Simulation summary

crystal & space group & case & functional & result \\
\hline
Al8Gd2Ge4HgPt & C2/m & - & HSE06 & density of states within about 0.4 eV of the Fermi energy 0.178 states/eV per atom; spin polarisation of the electronic states near the Fermi level 10.28 %; maximum spin magnetic moment on a single atom 7.122 μB \\
HfZr3P4 & P-3m1 & - & MS0 & density of states within about 0.4 eV of the Fermi energy 0.291 states/eV per atom \\
As2CdPb & Ama2 & - & WC & density of states within about 0.4 eV of the Fermi energy 0.202 states/eV per atom \\
Ni8In & I4/mmm & spins alternating (001) planes & r²SCAN & density of states within about 0.4 eV of the Fermi energy 1.794 states/eV per atom; maximum spin magnetic moment on a single atom 0.123 μB; ΔE relative to the ferromagnetic (FM) start 47.91 meV per Ni atom \\
Au7Co & I4/mmm & - & PBEsol & density of states within about 0.4 eV of the Fermi energy 0.731 states/eV per atom; G_Hill 22.12 GPa; Young's modulus (Voigt–Reuss–Hill average) 63.61 GPa; maximum spin magnetic moment on a single atom 1.822 μB; Poisson's ratio (Hill) 0.438; aggregate compressional wave velocity V_P 3.318 km s⁻¹ \\
Cu3O12W4Y & Im-3 & on the lattice of YCr4Cu3O12 & r²SCAN & density of states within about 0.4 eV of the Fermi energy 0.382 states/eV per atom; G_Hill 55.96 GPa; Young's modulus (Voigt–Reuss–Hill average) 160.5 GPa; stiffness matrix element C11 645.1 GPa; stiffness matrix element C12 284.3 GPa; stiffness matrix element C44 18.40 GPa \\
chromium titanium aluminum carbide & P6_3/mmc & - & r²SCAN & density of states within about 0.4 eV of the Fermi energy 0.509 states/eV per atom; spin polarisation of the electronic states near the Fermi level 31.29 %; maximum spin magnetic moment on a single atom 1.571 μB \\
Nb3Se8W & P-6m2 & - & rev-vdW-DF2 & density of states within about 0.4 eV of the Fermi energy 0.600 states/eV per atom \\